DFT results

rutile magnesium fluoride, point defect B_F by DD-RSH-CAM (remark: this charge state isn't settled) => distance between B and its nearest neighbor Mg in the -4 charge state 2.17 angstrom, B displacement from the ideal lattice site, charge state -4 1.38 angstrom